Simulation summary

Within rev-vdW-DF2//r2SCAN+rVV10, the reaction Hf(NMe2)4 → Hf(NMe2)3* + NMe2* (Hf(NMe2)4 = tetrakis(dimethylamido)hafnium) at a full inhibitor layer of chlorotrimethylsilane (bound by SiMe3Cl → SiC3H9* + Cl*; 2.0 per nm²) on bare W(110) (1.48 nm² cell) (remark: not checked against measurements; from a constrained structure, not a true saddle; the inhibitors move aside, over an unknown barrier) is found to have a transition-state energy (relative to the separated reactants) of 0.12 eV, an activation barrier (from the adsorbed state) of 0.95 eV and a shift of the transition-state energy by the inhibitor (inhibited less uninhibited surface, each at its best site) of 3.12 eV.
The reaction Si-H + CH3OH → Si-OCH3 + H2 of one molecule with one Si-H bond in amorphous hydrogenated silicon carbonitride (a-SiCN:H) containing 39 at.% hydrogen (Si₃₆N₂₂C₂₈H₅₄ model) (at one 1.5 Å bond picked for a low transition state, with the attacked Si bonded to 2 H, 1 N and 1 C, and the leaving H to 1 Si, in the product) was studied in r2SCAN+rVV10 (remark: the glass is a bond-switching model), where its distance from the attacked Si to the molecule's O equals 1.66 Å.
Within r2SCAN+rVV10, (Y, Ta)-codoped t-Hf₀.₅Zr₀.₅O₂ (P42/nmc) with dopants on 12.5% and 12.5% of cation sites, respectively (fully relaxed Hf₁₂Zr₁₂Y₄Ta₄O₆₄ supercell, one special quasi-random structure) is found to have a density of 8.217 g/cm³ and an effective polar phonon frequency of 228 cm-1.
tetragonal (P42/nmc) ZrO2 with Lu on 6.25% of the cation sites and Ta on 6.25% of the cation sites (stress-free, one quasi-random Zr28Lu2Ta2O64 cell) was studied in r2SCAN+rVV10 (remark: not checked against measurements), where its mean optical permittivity equals 5.07.